Al4 Ga1 W1 in P6_322 by DFT (r2SCAN) => resistivity–mean free path product along the worst axis 31.0 ×10⁻¹⁶ Ω m²
Ni2 Pt3 Sr1 in P6/mmm by DFT (r2SCAN) => resistivity–mean free path product along the worst axis 20.5 ×10⁻¹⁶ Ω m²
Fe2 Pd8 Sb1 in C2/m by DFT (r2SCAN) => resistivity–mean free path product along the worst axis 20.6 ×10⁻¹⁶ Ω m², spin polarization P of the electric current 47 %
Fe1 P1 Ti2 in P2_1/m by DFT (r2SCAN) => resistivity–mean free path product along the worst axis 28.7 ×10⁻¹⁶ Ω m²
KLuAgTe3 in P21/m by r2SCAN+rVV10 => resistivity–mean free path product along the worst axis 957 ×10⁻¹⁶ Ω m²
Bi2 Sc3 Te1 in C2/m by r2SCAN+rVV10 => resistivity–mean free path product along the worst axis 26.9 ×10⁻¹⁶ Ω m²
Al1 Ca1 Ga1 Pt2 in I-4m2 by DFT (r2SCAN) => resistivity–mean free path product along the worst axis 21.7 ×10⁻¹⁶ Ω m²
Cu1 Pd1 Zn2 in P4/mmm by DFT (r2SCAN) => resistivity–mean free path product along the worst axis 7.87 ×10⁻¹⁶ Ω m²
C1 N1 Sb2 Sc4 in P-3m1 by DFT (r2SCAN) => resistivity–mean free path product along the worst axis 53.9 ×10⁻¹⁶ Ω m²
copper germanium telluride in Cc by r2SCAN+rVV10 => resistivity–mean free path product along the worst axis 432 ×10⁻¹⁶ Ω m²
Mn1 Ru1 Si2 in Pmma by DFT (r2SCAN) => resistivity–mean free path product along the worst axis 18.6 ×10⁻¹⁶ Ω m², spin polarization P of the electric current -4 %
Cu1 Zn2 in Pnma by DFT (r2SCAN) => resistivity–mean free path product along the worst axis 8.02 ×10⁻¹⁶ Ω m²
Ba1 P2 Pt2 Y1 in P-3m1 by DFT (r2SCAN) => resistivity–mean free path product along the worst axis 858 ×10⁻¹⁶ Ω m²
Ti6ZnC in R-3 by DFT (r2SCAN) => resistivity–mean free path product along the worst axis 20.6 ×10⁻¹⁶ Ω m², spin polarization P of the electric current 13 %
Pr2Mo2C3 in P21/c by DFT (r2SCAN) => resistivity–mean free path product along the worst axis 42.1 ×10⁻¹⁶ Ω m²
Pd1 Rh1 Ta2 in I4/mmm by DFT (r2SCAN) => resistivity–mean free path product along the worst axis 7.56 ×10⁻¹⁶ Ω m²